Calculated properties

Pt in Fm-3m, step along [010] on the (100) surface, unreconstructed, one layer high
functional: LDA on rescaled PBEsol geometries
remark: the same calculation in r2SCAN+rVV10 missed its lab check
isolated-step energy per unit length (extrapolated from terrace widths of 5.9 to 13.7 Å): 64.8 meV/Å

Rh in Fm-3m, step edge parallel to [001] between (110) terraces, single-layer height, without reconstruction
functional: r2SCAN+rVV10 on rescaled PBEsol geometries
remark: this method missed its lab check; run without spin, though a magnetic state lies lower; not converged with the slab's thickness or the k-mesh
isolated-step energy per unit length (extrapolated from terrace widths of 4.0 to 14.7 Å): 76.2 meV/Å

Co in P6₃/mmc, close-packed ledges of alternating A and B character on the (0001) surface plane, single-layer height, without reconstruction
functional: PBEsol
remark: the same calculation in r2SCAN+rVV10 missed its lab check
isolated-step energy per unit length (extrapolated from terrace widths of 4.3 to 10.6 Å): 194.3 meV/Å